Simulation summary

When the O$_{i}$ defect in bixbyite In$_{2}$O$_{3}$ (C1 geometry, q = 0) is calculated with HSE06 at r²SCAN's lattice, the O–O bond length at the defect is 1.456 Å.